We ran DFT (PBEsol) on KCaZrBiO6 (space group F-43m) (remark: without LO-TO splitting) and found that its top zone-centre optical mode is 802 cm⁻¹. When NaAgS (space group Pnma) is calculated with SevenNet-0 (machine-learned potential) (remark: without LO-TO splitting), the top zone-centre optical mode is 253 cm⁻¹.